First-principles data

Formula	Space group	Case	Theory	Remark	Formation energy [eV]
Ir$_{2}$RhNiAl$_{4}$	P4mm	neutral Al-site vacancy (next to 6 Al, 4 Ir and 4 Ni), supercell size: 32 atoms, reference: pure elements	TM	doubtful: it includes the strain energy of another functional's geometry	2.60
ZrTi3Ge2	I4mm	neutral N interstitial, 30-atom cell, from the pure elements	DFT (PBEsol)	-	-0.95
AsP$_{3}$	R3	neutral antisite As on the P sublattice, As-rich limit, 36-atom supercell	SCAN+rVV10	doubtful: it includes the strain energy of another functional's geometry	0.10
Sr$_{2}$Rh$_{5}$Zn$_{5}$	Pmmm	neutral Zn-site vacancy (next to 4 Rh and 4 Zn), supercell size: 24 atoms, reference: pure elements	DFT (PBEsol)	-	1.92